Computed values

- InGaZnO4 quenched into the amorphous state at 3 K ps⁻¹, O vacancy (charge +1; the missing O was bonded to 1 Ga and 3 Zn; nearest metals Ga at 1.9 Å, Zn at 2.1 Å, Zn at 2.8 Å, Zn at 3.1 Å and Ga at 3.3 Å): DFT (r2SCAN) (remark: not checked against measurements; a learned potential made the glass; it may ionize in a larger cell; this form is never the stable one in HSE06) square root of the second central moment of the full EPR spectrum due to In, Ga and H hyperfine interactions 87.6 mT, RMS field spread σB of the whole In, Ga and H EPR hyperfine pattern about its center of gravity (largest single-nucleus contribution excluded) 10.2 mT, normalized participation ratio of the spin density (~170-atom cell) 0.031
- Ga2O3 in the amorphous state, O vacancy (charge +1; the missing O was bonded to 3 Ga; nearest metals Ga at 1.7 Å, Ga at 2.5 Å, Ga at 2.6 Å, Ga at 3.6 Å and Ga at 3.6 Å): HSE06 on r²SCAN geometries (remark: not checked against measurements; a learned potential made the glass; this form is never the stable one in HSE06) square root of the second central moment of the full EPR spectrum due to In, Ga and H hyperfine interactions 179.6 mT, RMS field spread σB of the whole In, Ga and H EPR hyperfine pattern about its center of gravity (largest single-nucleus contribution excluded) 4.3 mT, normalized participation ratio of the spin density (~180-atom cell) 0.015
- amorphous Ga-Zn oxide (Ga:Zn = 1:1), interstitial H (charge 0; as H on metal; nearest metals Zn at 1.7 Å, Zn at 1.9 Å, Ga at 3.1 Å, Zn at 3.4 Å and Ga at 3.6 Å): LAK on r²SCAN geometries (remark: not checked against measurements; a learned potential made the glass; the structure isn't a minimum in HSE06; this form is never the stable one in HSE06) square root of the second central moment of the full EPR spectrum due to In, Ga and H hyperfine interactions 12.5 mT, RMS field spread σB of the whole In, Ga and H EPR hyperfine pattern about its center of gravity (largest single-nucleus contribution excluded) 2.4 mT, normalized participation ratio of the spin density (~160-atom cell) 0.048